monoclinic ZrO2 (space group P21/c, #14), selenium-on-oxygen substitution, charge -1, spin 1/2, on the O site with 3 Zr at a mean 2.09 Å, about C1 symmetry, nucleus: Se with 4 Zr at 2.48 to 2.96 Å and 3 O at 2.68 to 2.79 Å, part of the defect, 2.49 Å from the atom with the most spin by PBEsol on HSE06 geometries (remark: the isotropic part lacks core polarization; in a test radical the isotropic part was over 25% off the all-electron value) -> ⁷⁷Se isotropic hyperfine constant a_iso -14.9 MHz, uniaxial hyperfine parameter (A∥ − A_iso)/2 of selenium-77 -1.36 MHz